Relaxed structures from a DFT study of the aqueous cleavage of the Al-N bond of Al(OH)F(H2O)-NHAl(OH)2(H2O) (a cluster model of AlN) by H3PO4; 3 further explicit waters

They can include metastable forms and fragments. Learned potentials proposed many of the starting structures.

The reactants' complex (2 Al, 1 F, 17 H, 1 N, 12 O and 1 P atoms, singlet), relaxed in B3LYP-D4 in a continuum of water:
34
pbc="F F F"
O 1.373 -3.181 -1.679
Al 0.763 -1.727 -0.968
O 1.921 -0.453 -0.591
O -0.493 -0.954 -2.047
N -0.17 -2.231 0.615
Al -1.429 -1.074 1.452
O -2.629 -0.443 0.369
O -0.446 0.289 2.128
F -2.151 -1.921 2.732
O -0.448 2.521 0.835
P -0.308 2.361 -0.661
O 1.185 2.014 -1.064
O -0.501 3.828 -1.265
O -1.257 1.38 -1.309
O -2.853 -2.035 -1.818
O 1.947 2.895 2.191
O 2.1 0.142 2.099
H 1.861 -3.141 -2.512
H 2.815 -0.56 -0.947
H -1.375 -1.452 -2.09
H -0.752 0.006 -1.808
H -0.661 -3.109 0.399
H -2.299 0.29 -0.193
H 0.573 0.156 2.213
H -0.53 1.187 1.653
H 0.53 -2.502 1.319
H 1.466 1.058 -0.879
H -0.503 3.866 -2.236
H -2.922 -1.556 -0.949
H -2.841 -2.979 -1.594
H 2.55 3.42 1.644
H 1.099 2.872 1.688
H 2.149 -0.089 1.139
H 2.234 1.12 2.133

The products' complex (2 Al, 1 F, 17 H, 1 N, 12 O and 1 P atoms, singlet), relaxed in B3LYP-D4 in a continuum of water:
34
pbc="F F F"
O 1.451 0.202 1.821
Al 0.888 1.872 1.643
O 1.426 2.982 2.867
O -0.87 1.893 1.542
N 1.588 2.393 -0.089
Al -1.087 0.299 -1.774
O -0.242 1.738 -2.237
O -2.049 0.598 -0.278
F -2.203 -0.325 -2.903
O 1.945 -2.511 -0.809
P 0.412 -2.19 -0.63
O 0.156 -1.844 0.887
O -0.399 -3.373 -1.027
O 0.145 -0.906 -1.447
O -3.475 -1.4 0.541
O -2.98 -2.801 -1.733
O 3.414 -0.548 0.082
H 1.703 -0.066 2.718
H 2.374 3.094 3.018
H -1.329 2.726 1.718
H -1.594 1.125 0.49
H 2.482 1.935 -0.298
H 0.944 2.166 -0.877
H -2.608 -0.161 0.107
H -0.744 2.529 -2.475
H 2.573 -1.775 -0.498
H 0.638 -1.021 1.243
H -2.056 -3.076 -1.513
H -3.356 -1.993 -0.25
H -3.045 -1.866 1.275
H 1.761 3.403 -0.138
H -2.857 -2.025 -2.311
H 2.787 -0.233 0.782
H 4.209 -0.838 0.554

An intermediate (2 Al, 1 F, 17 H, 1 N, 12 O and 1 P atoms, singlet), relaxed in B3LYP-D4 in a continuum of water:
34
pbc="F F F"
O 1.493 -1.028 -2.042
Al 2.007 -1.077 -0.34
O 0.805 -1.833 0.724
O 3.594 -1.787 -0.258
N 1.931 0.765 0.181
Al 0.298 1.703 -0.213
O -0.113 1.838 1.651
O 0.899 1.552 -2.116
F 0.131 3.394 -0.431
O -1.125 0.722 -0.637
P -2.29 -0.169 -0.187
O -2.802 -0.924 -1.476
O -1.712 -1.257 0.799
O -3.44 0.538 0.447
O -2.627 2.494 2.131
O -0.877 -2.104 -2.762
O 0.568 -0.326 3.039
H 2.123 -1.357 -2.699
H 0.87 -2.791 0.849
H 3.982 -1.964 0.609
H 2.701 1.241 -0.302
H 2.165 0.834 1.177
H -1.045 2.146 1.871
H 0.272 1.861 -2.789
H 1.106 0.593 -2.324
H 0.08 1.042 2.229
H -2.064 -1.402 -1.988
H -0.724 -1.481 0.704
H -2.866 3.365 1.778
H -3.024 1.833 1.506
H -0.002 -1.724 -2.474
H -0.835 -3.045 -2.534
H 0.671 -0.969 2.297
H -0.152 -0.682 3.583

An intermediate (2 Al, 1 F, 17 H, 1 N, 12 O and 1 P atoms, singlet), relaxed in B3LYP-D4 in a continuum of water:
34
pbc="F F F"
O 4.181 0.071 -0.282
Al 2.45 -0.17 -0.252
O 1.816 -0.768 -1.818
O 2.093 -1.272 1.102
N 1.408 1.371 0.06
Al -0.56 1.336 -0.297
O -0.967 1.57 1.611
O -0.159 0.973 -2.208
F -0.623 3.076 -0.59
O -0.718 -0.47 -0.003
P -0.934 -1.953 -0.253
O -0.313 -2.301 -1.673
O -0.06 -2.721 0.826
O -2.337 -2.457 -0.197
O -2.471 1.348 -0.742
O -4.08 -0.468 0.265
O 0.555 -0.035 3.043
H 4.562 0.585 -1.007
H 2.459 -1.057 -2.482
H 2.838 -1.77 1.468
H 1.778 2.141 -0.507
H 1.555 1.685 1.025
H -0.865 2.471 1.954
H 0.613 0.344 -2.294
H 0.051 1.755 -2.741
H -0.429 0.964 2.213
H 0.549 -1.797 -1.821
H 0.821 -2.246 0.982
H -2.894 2.22 -0.718
H -3.115 0.681 -0.35
H -4.871 -0.597 -0.279
H -3.512 -1.268 0.101
H 1.133 -0.503 2.389
H 0.046 -0.738 3.476

The products' complex (2 Al, 1 F, 17 H, 1 N, 12 O and 1 P atoms, singlet), relaxed in B3LYP-D4 in a continuum of water:
34
pbc="F F F"
O 1.776 0.783 0.769
Al 0.551 1.758 1.661
O 1.022 2.935 2.896
O -1.175 1.548 1.196
N 0.719 3.194 0.226
Al -0.537 -0.693 -1.862
O -2.226 -1.73 -2.154
O -1.572 0.787 -1.19
F -0.69 -0.087 -3.498
O 1.01 -3.378 -0.295
P 0.231 -2.47 0.639
O 1.019 -1.892 1.794
O -0.939 -3.332 1.362
O -0.503 -1.376 -0.171
O 1.14 0.223 -1.615
O 0.329 0.271 3.015
O 0.416 -2.277 -2.535
H 1.884 -0.122 1.11
H 1.055 2.658 3.82
H -1.677 0.942 1.758
H -1.416 1.112 -0.219
H 0.115 4 0.408
H 1.673 3.559 0.151
H -1.627 1.568 -1.76
H 1.171 -2.097 -3.117
H -2.794 -1.855 -1.376
H -1.514 -3.798 0.732
H 0.538 -0.635 2.605
H 1.314 0.979 -2.196
H 1.418 0.49 -0.65
H 0.468 2.847 -0.704
H 0.868 0.334 3.819
H 0.759 -2.824 -1.749
H -2.804 -1.421 -2.871

The reactants' complex (2 Al, 1 F, 17 H, 1 N, 12 O and 1 P atoms, singlet), relaxed in B3LYP-D4 in a continuum of water:
34
pbc="F F F"
O 0.767 -2.381 -1.492
Al 1.472 -0.672 -1.429
O 2.086 1.226 -1.564
O -0.021 -0.055 -2.423
N 1.214 -0.423 0.461
Al -0.316 -1.042 1.561
O -1.694 -0.498 0.332
O -1.89 -1.745 2.65
F 0.669 -1.597 2.908
O -1.389 1.6 -1.084
P -0.833 2.848 -0.365
O -1.124 2.782 1.128
O -1.63 4.133 -0.963
O 0.614 3.127 -0.725
O -0.575 0.673 2.408
O 3.008 -1.185 -2.153
O -0.339 -2.754 0.685
H 0.146 -2.707 -0.26
H 2.402 1.49 -2.442
H -0.653 -0.761 -2.635
H -0.56 0.698 -1.968
H 2.012 -0.896 0.901
H -1.602 0.368 -0.207
H -1.717 -1.816 3.603
H -2.737 -1.278 2.561
H 1.368 0.562 0.693
H 1.483 1.99 -1.234
H -2.578 4.124 -0.753
H 0.096 0.904 3.067
H -0.79 1.534 1.871
H 3.693 -0.515 -2.271
H -2.017 -1.178 -0.279
H 1.388 -3.069 -1.767
H 0.045 -3.488 1.186
